Simulation summary

TlSnPS4 [Pna21, No. 33]
functional: r2SCAN+rVV10
G-modulus: 12.1 GPa
Young's modulus: 31.1 GPa
Poisson's coefficient ν: 0.28
density ρ: 4.64 g/cm3
incompressibility K: 23.9 GPa
universal elastic anisotropy (A_U): 1.4
measured: TlSnPS4 (orthorhombic): density = 4.61 g/cm³ (X-ray density)

Ag2Ga7 [P-31m]
functional: r²SCAN
orbital-resolved DOS at E_F for Ag 4d (eV⁻¹ per Ag atom): 0.080
orbital-resolved DOS at E_F for Ga 4s (eV⁻¹ per Ga atom): 0.14
orbital-resolved DOS at E_F for Ga 4p (eV⁻¹ per Ga atom): 0.26

CrRuP [P-62m, No. 189]
functional: r²SCAN
V/N: 13.2 Å^3/atom

Ti4CoSi [P4/mcc, No. 124]
functional: r²SCAN
V/N: 15.1 Å^3/atom

SrCoCuGe2 [I-4m2, No. 119]
functional: r²SCAN
plasma frequency ω_p: 2.72 eV
rms electron group velocity at E_F: 3.23 ×10⁵ m/s
product of resistivity and mean free path: 24.1 ×10⁻¹⁶ Ω m²
lowest free-carrier plasma energy: 2.69 eV
largest principal plasma frequency: 2.78 eV
electrical resistivity times electron mean free path (ρ·λ) for transport along the best axis: 23.7 ×10⁻¹⁶ Ω m²

Na2SrV4O12 [P4/nbm, No. 125]
functional: r²SCAN
bulk modulus B: 45 GPa

KNpH2Cl8 [P-1, No. 2]
functional: r2SCAN+rVV10
unsigned on-site spin magnetic moment (Np, w/ SOC): 1.99 Bohr magnetons

LaZn3 [Cmcm, No. 63]
functional: r²SCAN
average atomic basin volume of lanthanum from Bader analysis: 22.9 Å³
average atomic basin volume of zinc from Bader analysis: 19.1 Å³